Calculated properties

Ir diffusion within the Σ5 symmetric tilt grain boundary with (210) boundary plane and [001] tilt axis in fcc Rh
functional: GGA-PBEsol
remark: the same calculation in r2SCAN missed its lab check
segregation energy relative to the most stable site in bulk Rh (negative = favourable): -0.02 eV